Computed values

1. alpha-Al2O3 [R-3c, No. 167], Re substituting for Al (Re_Al), spin-3/2 center with charge +1 and roughly C3 symmetry: r2SCAN on HSE06 geometries total net spin on aluminum atoms 0.06 electrons, total net spin on oxygen atoms 0.72 electrons, total net spin on rhenium atoms 2.22 electrons
2. 2H-AlN, Pd substituting for Al (Pd_Al), q = +1, S = 1, approx. C3v: HSE06 total net spin on aluminum atoms 0.07 electrons, total net spin on nitrogen atoms 1.14 electrons, total net spin on palladium atoms 0.79 electrons